First-principles data

At the DFT-r2SCAN level, Ca2Pd4As3P [P-4m2] shows a Fermi-level density of states of 0.42 per eV per atom. According to DFT-r2SCAN, Cu6Sn5 [C2/c] has a Fermi-level density of states of 0.30 per eV per atom. According to DFT-r2SCAN, Ca$_2$Pt$_2$Au [#15] has a Fermi-level density of states of 0.26 per eV per atom. According to DFT-r2SCAN, Au$_6$Al$_2$Sn [#12] has a Fermi-level density of states of 0.30 per eV per atom. According to DFT-r2SCAN, LaMg$_2$PtIn [#107] has a Fermi-level density of states of 0.51 per eV per atom. According to DFT-r2SCAN, Zr$_3$TiSn [#14] has a Fermi-level density of states of 0.83 per eV per atom. At the DFT-r2SCAN level, Rh$_3$IrAl$_4$ [#47] shows a Fermi-level density of states of 0.24 per eV per atom. According to DFT-r2SCAN, SrCoZn$_{11}$ [#12] has a Fermi-level density of states of 0.31 per eV per atom. At the DFT-r2SCAN level, BaMgPtGa$_2$ [#44] shows a Fermi-level density of states of 0.41 per eV per atom. According to DFT-r2SCAN, Ti2Cr4Si3C3 [C2/c] has a Fermi-level density of states of 0.46 per eV per atom. According to DFT-r2SCAN, EuPdSb [#62] has a Fermi-level density of states of 0.82 per eV per atom. According to DFT-r2SCAN, LaAu$_2$Si$_2$ [#139] has a Fermi-level density of states of 0.26 per eV per atom.